{"compound": "SiSeS", "space_group": "Pm, monoclinic", "method": "rev-vdW-DF2", "remark": "doubtful: it relaxed to a cell whose proportions differ from the given one's by over 8%", "energy per atom referenced to the Pbcm-ordered phase with 33% unlike pairs [meV atom⁻¹]": 2.953}